[DD-PBE0 on HSE06 geometries] h-boron nitride in P6_3/mmc, defect pair of N-site C and N-site C, at the measured lattice, charge +1, spin 1/2, about C2v symmetry, nucleus: B with 3 N at 1.43 to 1.46 Å, 2.92 Å from the atom with the most spin, mean of 2 alike: isotropic ¹¹B hyperfine coupling a = -3.22 MHz, axial ¹¹B hyperfine coupling b (A∥ = a + 2b) = -0.66 MHz, quadrupole coupling eQVzz/h of ¹¹B = 3.80 MHz, net spin on the atom (in its Voronoi cell) = 0.009 electrons